At the GFN1-xTB (tight binding) level, zinc-blende aluminum phosphide shows a volume of 21.5 Å³/atom.